r2SCAN predicts that Sb substituting for Ge (4-fold site) in Ba2Cu4SnGe3 (space group C222) (1 in 9) has a unit-cell parameter a of 6.286 Å, a unit-cell edge length b of 6.320 Å, a c-axis lattice parameter of 10.60 Å, an average of the 4 shortest interatomic distances from the doping site of 2.766 Å and an atomic volume change ΔΩ/Ω0 of 1.428 %.